First-principles data

[LAK on r2SCAN geometries] α-Ga₂O₃ in space group R-3c with Ta on 1.56% of its Ga sites, N(Ta) = 6.5×10²⁰ cm⁻³, neutral dopant array, unrelaxed cell (undoped r2SCAN lattice), site symmetry 1, SOC off (remark: not checked against measurements; another form is close in energy, and other methods may prefer it): shift of the valence band edge on doping (aligned at the host's cores) = -0.029 eV, spectral weight kept by the valence band edge = 97 %, share of the valence band edge on Ta = 0.0 %, spin splitting of the valence band edge (minority minus majority) = 0.002 eV, shift of the conduction band edge on doping (aligned at the host's cores) = 0.015 eV, spectral weight kept by the conduction band edge = 96 %
[PBEsol on HSE06 geometries] layer of SiO₂ on top of Si₃N₄, interstitial O (charge +1; spin moment 1 μB; 2.9 Å into the amorphous Si3N4 from the interface; nearest its centre are O at 0.0 Å, Si at 1.6 Å and Si at 1.6 Å) in a stack (remark: atoms' shifts narrowly missed their lab check; one small model of the interface; atoms move off their sites): initial-state Si 2p binding-energy shift caused by the defect (one atom 1.6 Å from the defect's centre, the lower in value of 2 sorts there) = 0.55 eV, initial-state Si 2p binding-energy shift caused by the defect (one atom 1.6 Å from the defect's centre, the higher in value of 2 sorts there) = 0.70 eV, initial-state N 1s binding-energy shift caused by the defect (one atom 2.6 Å from the defect's centre, the lower in value of 2 sorts there) = 0.17 eV, initial-state N 1s binding-energy shift caused by the defect (one atom 2.6 Å from the defect's centre, the higher in value of 2 sorts there) = 3.01 eV, initial-state N 1s binding-energy shift caused by the defect (one atom 2.7 Å from the defect's centre, the 3rd highest in value of 3 sorts there) = 0.32 eV, initial-state N 1s binding-energy shift caused by the defect (mean over 2 atoms 2.7 Å from the defect's centre, the 2nd highest in value of 3 sorts there) = 0.46 eV